Computed values

At the PBEsol level, trigonal CoPdFe (P-3m1, trigonal) shows a net magnetic moment μ of 1.6 Bohr magnetons per atom.

At the vdW-DF-C09 level, Fe5Co4Pd (P4/mmm) (-1% biaxial strain in the (001) plane) shows a net magnetic moment μ of 2.1 Bohr magnetons per atom.

According to PBE+U, PdV2O4 (Imma) has a net magnetic moment μ of 0.3 Bohr magnetons per atom.

According to PBE+U, monoclinic Sr$_2$Fe$_3$O$_5$ (P2/m, monoclinic) has a net magnetic moment μ of 0.0 Bohr magnetons per atom.

According to PBE+U, monoclinic Li$_5$Co$_2$Fe$_5$O$_{12}$ (C2, monoclinic) has a net magnetic moment μ of 1.3 Bohr magnetons per atom.

According to PBE, B2 TiCu (Pm-3m, cubic) has a net magnetic moment μ of 0.5 Bohr magnetons per atom.

According to AM05, tetragonal Ba$_2$HfMnO$_6$ (P4/mmm, tetragonal) (remark: not the ground state) has a net magnetic moment μ of 0.3 Bohr magnetons per atom.

At the HSE06 level, NbZrCrN3 (I4mm) shows a net magnetic moment μ of 0.0 Bohr magnetons per atom.

According to PBE+U, trigonal Na$_3$Mn$_2$VO$_8$ (P-3m1, trigonal) has a net magnetic moment μ of 0.4 Bohr magnetons per atom.

At the PBEsol level, LiNbO3-type InFeO$_3$ (R3c, rhombohedral) ((11-20)-plane biaxial strain: -1%) (remark: not the ground state) shows a net magnetic moment μ of 0.6 Bohr magnetons per atom.

At the rSCAN level, NbWV2S8 (P-6m2) (spins alternating (0001) planes) shows a net magnetic moment μ of 0.0 Bohr magnetons per atom.

At the LDA level, tetragonal FeTe (P4/nmm, tetragonal) shows a net magnetic moment μ of 1.2 Bohr magnetons per atom.

According to TPSS, Ni2In-type FeNiGe has a net magnetic moment μ of 0.8 Bohr magnetons per atom.

According to AM05, trigonal Cs$_2$LiFeF$_6$ (P-3m1, trigonal) (using the Rb$_2$LiFeF$_6$ cell parameters) has a net magnetic moment μ of 0.5 Bohr magnetons per atom.

According to LDA+U, orthorhombic VAsF (Cmmm, orthorhombic) (remark: not the ground state) has a net magnetic moment μ of 0.8 Bohr magnetons per atom.

According to r2SCAN, cubic EuBaHfTiO$_6$ (F-43m, cubic) ((001)-plane biaxial strain: -1%) has a net magnetic moment μ of 0.7 Bohr magnetons per atom.

According to PBEsol, Sr2RuSnO6 (C2/m) (+1% uniaxial strain along [100], other dimensions held) has a net magnetic moment μ of 0.2 Bohr magnetons per atom.

Experimentally, unstrained MnSi (B20, P213) has a saturation moment per atom of 0.2 μB (spontaneous moment per Mn; helimagnetic in zero field). According to LDA, B20 MnSi (uniaxial ε_[110] = +2.4%, ε$_⊥$ = 0) has a net magnetic moment μ of 0.5 Bohr magnetons per atom.

At the rev-vdW-DF2 level, rhombohedral MnFeBr$_6$ (R3, rhombohedral) (biaxially strained by +3.6% in the (0001) plane, cell otherwise fixed) shows a net magnetic moment μ of 0.1 Bohr magnetons per atom.

At the r2SCAN level, spinel MnRh$_2$O$_4$ (+6.75% shear deformation between [001] and [110]) shows a net magnetic moment μ of 0.0 Bohr magnetons per atom.

At the PBE level, orthorhombic Fe$_2$Tl (Cmmm, orthorhombic) (remark: not the ground state) shows a net magnetic moment μ of 0.0 Bohr magnetons per atom.

At the WC level, orthorhombic HfNbTi$_2$O$_8$ (Cmm2, orthorhombic) shows a net magnetic moment μ of 0.0 Bohr magnetons per atom.

According to r2SCAN, monoclinic MnTa$_2$O$_7$ (Cm, monoclinic) has a net magnetic moment μ of 0.1 Bohr magnetons per atom.

According to PBEsol, trigonal Pr$_2$O$_3$ (P-3m1, trigonal) (uniaxial ε_[1-100] = +3%, ε$_⊥$ = 0) has a net magnetic moment μ of 0.8 Bohr magnetons per atom.

At the LDA level, TlMnLaMoO6 (F-43m) (on the lattice of TlMgLaMoO6) shows a net magnetic moment μ of 0.4 Bohr magnetons per atom.

According to PBE, rhombohedral FeBr$_3$ (R-3, rhombohedral) (remark: not the ground state) has a net magnetic moment μ of 1.2 Bohr magnetons per atom.

At the PBE level, orthorhombic Ta$_3$VSe$_{10}$ (Pmm2, orthorhombic) shows a net magnetic moment μ of 0.1 Bohr magnetons per atom.

According to PBE, cubic Ba$_2$MgIrO$_6$ (Fm-3m, cubic) (at 10 GPa) (remark: not the ground state; doubtful: the run may have ended in a false, metastable or unconverged electronic or spin state) has a net magnetic moment μ of 0.0 Bohr magnetons per atom.

At the HSEsol level, Ni$_2$SiO$_4$ spinel (ferromagnetically ordered) shows a net magnetic moment μ of 0.6 Bohr magnetons per atom.

According to PBE, orthorhombic HfTiV$_2$O$_8$ (Cmm2, orthorhombic) (uniaxial ε_[100] = +2.4%, ε$_⊥$ = 0) has a net magnetic moment μ of 0.2 Bohr magnetons per atom.

At the PBEsol level, an atomically thin sheet of BiVBr$_6$ (uniaxial strain of +3% parallel to the shortest primitive vector, no Poisson relaxation) shows a net magnetic moment μ of 0.2 Bohr magnetons per atom.

At the LDA level, CsCl-type ErCd shows a net magnetic moment μ of 1.2 Bohr magnetons per atom.